Computed values

antifluorite Mg$_2$Pb, -1% uniaxial strain along [110] by EAM (force field) → total energy per atom referenced to zero strain -0.091 meV per atom, uniaxial tensile stress (negative in compression) 0.102 GPa